- NbSiS2Br6 (space group P-1): DFT-HSE06 computed minimum direct energy gap 2.61 eV
- WO2(TeO3) (space group P-1): DFT-HSE06 computed minimum direct energy gap 4.31 eV